Q: What does r2SCAN+D4 give for monoclinic Na$_2$In$_2$OSe$_3$ (space group C2)?
A: The conduction-band effective mass is 0.24 m_0.

Q: What does HLE16 give for Sr2AlAsO6 (space group Fm-3m)?
A: The conduction-band effective mass is 0.29 m_0.

Task: estimate the mBEEF result for RbKTl2Br4 (space group P2/m).
Answer: conduction-band effective mass 0.51 m_0

Q: What does r²SCAN give for triclinic K$_2$TaNb$_5$O$_{16}$ (space group P1) (remark: doubtful)?
A: The conduction-band effective mass is 1.74 m_0.

Task: estimate the r²SCAN result for tetragonal B$_4$P$_2$BiSb (space group P-4m2).
Answer: conduction-band effective mass 0.27 m_0

Task: estimate the MN15-L result for monoclinic ScAlBi$_2$O$_6$ (space group Cm).
Answer: conduction-band effective mass 0.71 m_0

Q: What does PBEsol give for tetragonal RbNaLi$_2$Se$_2$ (space group P4mm)?
A: The conduction-band effective mass is 0.26 m_0.

Q: What does r²SCAN give for tetragonal CsCaSb (space group P4/nmm)?
A: The conduction-band effective mass is 0.49 m_0.

Q: What does BEEF-vdW give for trigonal GeBi$_4$STe$_6$ (space group P-3m1)?
A: The conduction-band effective mass is 0.22 m_0.

Q: What does PBEsol give for rhombohedral Ca$_2$OS (space group R-3m)?
A: The conduction-band effective mass is 0.46 m_0.

Q: What does mBEEF give for NaLi2As (space group Fm-3m)?
A: The conduction-band effective mass is 0.31 m_0.

Task: estimate the mBEEF result for tetragonal Cu$_2$ZnHfSe$_4$ (space group I-4).
Answer: conduction-band effective mass 0.56 m_0

Q: What does r²SCAN give for Ca2SnGeS4 (space group P2/m)?
A: The conduction-band effective mass is 0.31 m_0.

Q: What does r²SCAN give for Ba2ScVO6 (space group Fm-3m)?
A: The conduction-band effective mass is 0.96 m_0.

Task: estimate the OFR2 result for cubic Fr$_2$LuAgI$_6$ (space group Fm-3m).
Answer: conduction-band effective mass 0.24 m_0

Task: estimate the HSE06 result for rhombohedral AsSb$_3$STe$_5$ (space group R3m).
Answer: conduction-band effective mass 0.13 m_0